Computed values

bare α-quartz SiO₂(0001), closed by siloxane bridges, band of the antisymmetric C-H stretch of CH3 bonded to N (the lower in wavenumber of 2 such; 2 modes per cell) at the reacting site after the step SiMe3(NMe2) → SiMe3* + NMe2*, lateral cell size 1.4 nm² by PBEsol (remark: the product may have lower forms) → mean bond distance of the stretching bonds 1.108 Å